At the HSE level, Ni₅Co₂Ru₅ in C2/m shows a magnetization M of 1.0 μB per atom.
At the vdW-DF-cx level, In₅MgO₈ in F4̄3m shows an electronic density of states near the Fermi level (within about 0.4 eV) of 0.078 states/eV per atom.
At the GGA-PBEsol level, Ag₃Ba₂YO₆ in P4/mmm (at 12 GPa) shows an atomic volume of 15 Å3/atom.
At the HSE level, TaO₂ in I4₁/a (+3% shear strain between [110] and [001]) shows an avg. NN distance r_NN of 1.974 angstrom, a distance from tantalum to the closest atom in its first coordination shell of 1.946 angstrom and a d_max from Ta to its first coordination shell of 2.157 angstrom.